(10-11) CeTi<sub>2</sub>O<sub>6</sub> surface (P-31m), 13.0-Å-thick slab | HSE06 | ionization energy: 8.1 eV
(100) Li<sub>5</sub>CuO<sub>4</sub> surface (P-1), 6.6-Å-thick slab | HSE06 | ionization energy: 5.4 eV
(100) Al<sub>2</sub>MoO<sub>6</sub> surface (P4<sub>2</sub>/mnm), 6.7-Å-thick slab | HSE06 | ionization energy: 8.3 eV
(100) Rb<sub>2</sub>NiH<sub>4</sub> surface (I4/mmm), 8.8-Å-thick slab | r2SCAN | ionization energy: 3.2 eV
CsRbCaCl<sub>4</sub>, film, in (100) orientation,, approximately 8 Å thick, with Cd on the outermost Ca sites | r2SCAN | ionization energy: 6.3 eV
Sr2SbBr, (001) film, about 10 Å thick ({100} on the underlying cubic axes), with Bi for the outermost Sb | WC | ionization energy: 3.8 eV
In2TiF6 (C2/m), (010) surface, 3.8 Å film | HSEsol | ionization energy: 7.3 eV
(100) RbNaS surface (P4/nmm), 9.3-Å-thick slab | TASK | ionization energy: 3.3 eV
CuAlSe2 (R3m), (11-20) surface, 7.9 Å film | PBEsol | ionization energy: 5.3 eV
BaV<sub>2</sub>F<sub>12</sub> (P1), 2D sheet, thickness 1 layer | r2SCAN+rVV10 | ionization energy: 10.4 eV
Hf<sub>3</sub>Zr<sub>2</sub>S<sub>2</sub>Se<sub>8</sub>, 2D sheet | HSE06 | ionization energy: 6.3 eV
(010) NaHgSe surface (C2/m), 13.4-Å-thick slab | r2SCAN | ionization energy: 5.1 eV
SrAl2Ge2O8 (P-3), (11-20) surface, 8.0 Å film | PBEsol | ionization energy: 5.8 eV
(11-20) ordered Mg<sub>0.5</sub>Cd<sub>0.5</sub>Te surface (R3m), 4.6-Å-thick slab | HSE06 | ionization energy: 6.1 eV
(11-20) Li<sub>6</sub>NCl<sub>3</sub> surface (P-3m1), 3.6-Å-thick slab | HSE06 | ionization energy: 3.9 eV
(001) Tl<sub>2</sub>TeCl<sub>2</sub>Br<sub>4</sub> surface (C2/m), 12.1-Å-thick slab | r2SCAN+rVV10 | ionization energy: 6.5 eV